formula & symmetry & functional & ρ [g/cc] & signed distance to the hull of all other phases (positive above) [meV atom⁻¹] & cohesive energy [eV/atom] & DOS(E_F) [per eV per atom] \\
\hline
NaAg2 & Fd-3m & r²SCAN & 6.39 & -44 & 2.35 & 0.27 \\